orthorhombic Ta-W-Li compound TaW5Li4 in Cmmm, no. 65 was studied in DFT (r2SCAN), where its density equals 11.72 g/cm³, its mean distance to the nearest neighbour equals 2.702 Å, its lattice constant a equals 4.512 Å, its lattice constant b equals 15.72 Å, its lattice constant c equals 4.507 Å and its mean distance from Ta to its 8 nearest neighbours equals 2.684 Å.

trigonal lanthanum yttrium gallium germanide (LaYGa2Ge2) in P-3m1, no. 164 was studied in DFT-PBEsol (remark: without LO-TO splitting), where its highest zone-center phonon frequency equals 260 cm-1.

Measurements on unstrained GaN (zincblende, F-43m) find a band gap of 3.28 eV. Within hybrid DFT (HSE06), zinc-blende GaN in F-43m (-1.6% biaxial strain in the (001) plane) is found to have a theoretical smallest direct gap of 3.060 eV.

tetragonal lithium silver gallium selenide (LiAgGa2Se4) in I-4, no. 82 was studied in MACE-MPA-0 (machine-learned potential), where its formation energy equals -0.70 eV/atom.

Within DFT-PBEsol, rhombohedral calcium scandium titanium oxide (CaSc2TiO6) in R-3, no. 148 is found to have a lowest optical phonon at the zone centre (negative if imaginary) of 159.2 cm⁻¹, a mean electronic relative permittivity of 4.342, a long-wavelength refractive index (mean over directions) of 2.084 and a birefringence (extraordinary less ordinary index) of -0.380.

Within PBEsol+DMFT, cubic cobalt aluminum silicide (Co4AlSi3) in Im-3m, no. 229 is found to have a theoretical band gap of 0.00 eV.

Within hybrid DFT (HSE06), Hf2GaN in P63/mmc is found to have a lowest optical phonon at the zone centre (negative if imaginary) of 59.55 cm⁻¹.

As measured, unstrained InN (zincblende, F-43m) has a band gap of 0.61 eV (direct). Within DFT (r2SCAN), zinc-blende indium nitride ((001)-plane biaxial strain: +2.4%) is found to have a theoretical band gap of 0.00 eV.

Within MS-B86bl, tetragonal CuK4O2RbS in P4/mmm, no. 123 is found to have a volume of 29.2 Å³/atom.

Ba2Ag in P-3m1 was studied in DFT-PBEsol (remark: without LO-TO splitting), where its highest zone-center phonon frequency equals 94 cm-1.

Within r2SCAN+D3(BJ), rhombohedral H4SeY2 in R-3m, no. 166 (in the unit cell of Y2SH4) is found to have a lowest optical phonon at the zone centre (negative if imaginary) of 123.7 cm⁻¹, a mean electronic relative permittivity of 7.524 and a long-wavelength refractive index (mean over directions) of 2.743.

tetragonal Br4CsH2K in I422, no. 97 was studied in SevenNet-0+D3(BJ) (machine-learned potential), where its volume equals 31.7 Å³/atom.

Within DFT-PBEsol, monoclinic Br3ClHgRb2 in Cm, no. 8 (in the unit cell of K2HgBr3Cl) is found to have a lowest optical phonon at the zone centre (negative if imaginary) of 31.95 cm⁻¹, a mean electronic relative permittivity of 3.650 and a long-wavelength refractive index (mean over directions) of 1.910.

Within mBJ, trigonal BaO6PRh in P312, no. 149 is found to have a net magnetic moment of 0.22 μB/atom.

Within DFT (r2SCAN), orthorhombic Sc-Ni-Sn compound Sc2Ni2Sn in Immm, no. 71 is found to have a density of states within about 0.2 eV of the Fermi level of 0.612 states/eV per atom.

Within HSE03, hexagonal zinc cobalt germanide (ZnCo3Ge2) in P6/mmm, no. 191 is found to have a net magnetic moment of 0.63 μB/atom.

Within DFT-PBEsol, rhombohedral potassium barium tin iodide (K2BaSnI6) in R3, no. 146 (-0.8% uniaxial strain parallel to [11-20]) is found to have a lowest optical phonon at the zone centre (negative if imaginary) of 25.12 cm⁻¹.

Within DFT-PBEsol, rhombohedral SSc2Si in R-3m, no. 166 is found to have a density of states within about 0.2 eV of the Fermi level of 0.363 states/eV per atom, a mean Fermi velocity of 3.951 10⁵ m/s, a shear modulus (Hill average) of 37.67 GPa, a Young's modulus (Hill average) of 99.22 GPa, an elastic constant C11 of 121.1 GPa and an elastic constant C12 of 70.87 GPa.

monoclinic K3PSSe3 in Cm, no. 8 was studied in DFT-PBEsol, where its shear modulus (Hill average) equals 4.73 GPa, its Young's modulus (Hill average) equals 12.87 GPa, its Poisson's ratio (Hill average) equals 0.361, its longitudinal speed of sound in a polycrystal equals 2.745 km/s and its transverse speed of sound in a polycrystal equals 1.279 km/s.

Within TASK, tetragonal MgO4Te in I-4, no. 82 is found to have a mean electron effective mass of 1.04 m_e.

Within M06-SX, cubic Nb-Ru-Cu compound NbRuCu4 in F-43m, no. 216 is found to have a theoretical band gap of 0.00 eV.

tetragonal Mg-Rh-In compound MgRh2In in P4/mmm, no. 123 was studied in DFT-PBEsol, where its resistivity times mean free path, ρλ (mean over directions) equals 12.57 10⁻¹⁶ Ω m², its resistivity times mean free path, ρλ (in the basal plane) equals 12.51 10⁻¹⁶ Ω m², its resistivity times mean free path, ρλ (along c) equals 12.68 10⁻¹⁶ Ω m², its Poisson's ratio (Hill average) equals 0.282, its longitudinal speed of sound in a polycrystal equals 5.308 km/s and its transverse speed of sound in a polycrystal equals 2.925 km/s.

Within rVV10+SOC, trigonal barium tin telluride (BaSn2Te3) in P-3m1, no. 164 is found to have a lowest optical phonon at the zone centre (negative if imaginary) of 22.07 cm⁻¹.

Within SOGGA11, tetragonal Hf-Ti-Ta-Pd compound HfTiTaPd in P4mm, no. 99 is found to have a density of states within about 0.2 eV of the Fermi level of 0.940 states/eV per atom and a mean Fermi velocity of 3.810 10⁵ m/s.

Within PET-OMat-S (machine-learned potential), PbGe3Si2N8 in R3m is found to have a volume of 10.5 Å³/atom.

Within MACE-MPA-0 (machine-learned potential), tetragonal La-Co-Al compound LaCoAl5 in P4/mmm, no. 123 (remark: without LO-TO splitting) is found to have a highest zone-center phonon frequency of 364 cm-1.

tetragonal Mg-Ni-Tl compound Mg4NiTl in I422, no. 97 was studied in DFT-PBEsol, where its density of states within about 0.2 eV of the Fermi level equals 0.400 states/eV per atom.

Within PET-MAD-S 1.6+D3(BJ) (machine-learned potential), rhombohedral Al7AsP3Sb3 in R3m, no. 160 is found to have a bulk modulus of 66 GPa.

Within DFT-PBEsol, Hf2MoSb in P4/mmm (remark: without LO-TO splitting) is found to have a highest zone-center phonon frequency of 198 cm-1.

hexagonal Ir-Pd compound IrPd in P-6m2, no. 187 was studied in PET-OMat-S (machine-learned potential), where its formation energy equals 0.15 eV/atom.

tetragonal rubidium potassium magnesium oxide (RbKMgO2) in I4mm, no. 107 was studied in DFT-PBEsol (remark: doubtful), where its hole mass (harmonic mean over directions) equals 1.776 m_e.

orthorhombic Zn-Y-Ga-Sn compound ZnYGaSn in Pmmm, no. 47 was studied in DFT (r2SCAN) (remark: doubtful), where its mean Fermi velocity equals 6.821 10⁵ m/s.